DFT results

Calculations on Al substituting for Be in NaLiBe2P2 (P-3m1) (1 in 8) with HSE06 (remark: doubtful) yield a total spin moment per cell of 0.000 μ_B and a largest local spin magnetic moment μ_spin of 0.000 μ_B.
With mTASK, we obtain for half-Heusler TiPtGe (F-43m) a calculated largest E_g near the Fermi energy of 1.449 eV and a calculated gap between the highest occupied and lowest unoccupied levels of 1.449 eV.
Calculations on Sc6GeSe2S3 (C2/m) with HSE06 yield a calculated bandgap energy of 0.00 eV.
With HSE06, we obtain for beta-ZrBaF6(1 1 0) surface (12.6 Å film) a calculated bandgap energy of 8.57 eV.